Calculated properties

monoclinic ZrTaNbSi6 (space group P2, no. 3) | r2SCAN meta-GGA | mean atomic volume 15 Å^3/atom
monoclinic AlNbO4 (space group P21/c, no. 14) | DFT (PBEsol) | m_h* (harmonic average over directions) 3.232 m₀ | arithmetic mean of the Voigt and Reuss shear moduli 113.5 GPa | VRH-averaged elastic modulus E 289.8 GPa | isotropic Poisson ratio (VRH) 0.277 | longitudinal wave speed c_L in a polycrystal 8.649 km/s
tetragonal ScAgS2 (space group P-421m, no. 113) | DFT (PBEsol) | elastic-constant Debye temperature T_D 348.3 K
monoclinic SnPbSSe (space group Cm, no. 8) | r2SCAN meta-GGA | heat of formation -0.5 eV atom⁻¹